First-principles data

- tetragonal (P42/nmc) Hf0.5Zr0.5O2 with Bi on 12.5% of the cation sites and compensating vacancies on 3.12% of the O sites, stress-free, one quasi-random Hf14Zr14Bi4O62 cell: r2SCAN+rVV10 (remark: the tetragonal cell is distorted, and is tetragonal only on average) effective coordination number of Bi 5.6, mean bond length of Bi 2.295 Å, effective coordination number of Hf 6.4, mean bond length of Hf 2.125 Å, effective coordination number of Zr 6.6, mean bond length of Zr 2.153 Å